First-principles data

Task: estimate the PET-OMat-S (machine-learned potential) result for 2H-CuAlO2 (space group P63/mmc) (-1.2% biaxial strain in the (0001) plane).
Answer: strain energy E_s 3.116 meV atom⁻¹ and ⟨σ_∥⟩ (tension positive) -4.224 GPa